GGA-PBEsol predicts that Nb5Cr (Cmmm) has a bulk modulus of 189 GPa.

r²SCAN gives YRhH6 (R-3m) a bulk modulus of 82 GPa.